Simulation summary

Crystal  Space group  Method  Remark  E_form [eV per atom]  experiment
HfNiSi  R3̄m  HSE06  doubtful: it includes the strain energy of another functional's geometry  -0.6  -
Rb₂TiF₅  Immm  optB88-vdW  doubtful: it includes the strain energy of another functional's geometry  -3.4  -
ScBiSe  P4/nmm  r2SCAN+SOC  doubtful: it includes the strain energy of another functional's geometry  -1.2  -
Zr₃PdPtNiAl₃  P6̄  HSE06  doubtful: it includes the strain energy of another functional's geometry  -0.9  -
AuZn₄Ga  P4/mmm  r2SCAN  -  -0.1  -
NiSe  R3̄m  HSE06+D3(BJ)  doubtful: it includes the strain energy of another functional's geometry  -0.2  NiSe (phase not stated): formation enthalpy -14.7 kcal/mol (precipitated)
Nb₆Ta₄MoTi  Imm2  r2SCAN  -  0.0  -
SnSi₃C₂Ge₂  Fmm2  BEEF-vdW  doubtful: it includes the strain energy of another functional's geometry  0.4  -
SrMnNiAs2  I-4m2  LDA  doubtful: it includes the strain energy of another functional's geometry  -0.6  -
CaZnAsCl  R3̄m  LDA  -  -1.4  -
K₂HfH₆  P6̄2m  rSCAN  doubtful: it includes the strain energy of another functional's geometry  -0.4  -
TiMoS₂Se₂  Pm  MS0  doubtful: it includes the strain energy of another functional's geometry  -0.9  -
Y2ScZr3N6  C2/m  r2SCAN  -  -2.0  -
Mg4CdHg5Te10  C2  HSE06  -  -0.6  -
Hf₆CrPb₂  P6̄2m  PET-OMat-S (machine-learned potential)  -  -0.1  -
In₃CuAl₃Ge₂  P6̄2m  PET-OMat-S (machine-learned potential)  -  0.0  -
In3Al2P5  Cm  HSE06  -  -0.5  -
ordered In₃Se₀.₇₅S₀.₂₅  R3̄m  r2SCAN  -  -0.3  -
Mn₃Rh  Pm3̄m  PET-OMat-S (machine-learned potential)  -  -0.1  -
Y2VO5  C2/c  WC  doubtful: it includes the strain energy of another functional's geometry  -3.3  -
Bi₂CuO₄  P4/ncc  PBEsol  not the ground state  -1.1  -
Pd3S2  R32  LDA  doubtful: it includes the strain energy of another functional's geometry  -0.3  -
Mg₅Ta₄  I4/mmm  SG4  -  0.2  -
Mg₂GaAl₃O₈  R3m  MACE-MPA-0 (machine-learned potential)  -  -2.9  -